Computed values

Formula & System & Method & Remark & ΔE_seg (bulk interstitial reference in MoSi2, negative = segregation favored) [eV] \\
\hline
interstitial F at the coincidence interface of tetragonal MoSi2(110) with N-terminated wurtzite AlN(000-1) & most stable interstitial site, one solute atom per 0.71 nm², matched at 4:9 surface cells, rotated by 0.1°, AlN strained by -2.8% and -3.1% & DFT (r2SCAN) & not checked against measurements; an idealized interface, with no sites tried inside the AlN & -5.64 \\